[LAK on r2SCAN geometries] amorphous InGaZnO4, Zn atom (neighbours O at 1.89, 1.91, 1.99 and 2.14 Å; nearest metal Zn at 2.83 Å; 2.48 Å from the defect) at an O vacancy (charge +2; the missing O was bonded to 1 In and 2 Zn; nearest metals In at 2.2 Å, Zn at 2.4 Å, Zn at 2.5 Å, Ga at 2.7 Å and Ga at 2.8 Å) (remark: such values missed their lab check; a learned potential made the glass): quadrupole coupling C_Q of ⁶⁷Zn = 28.8 MHz, field-gradient asymmetry η = 0.25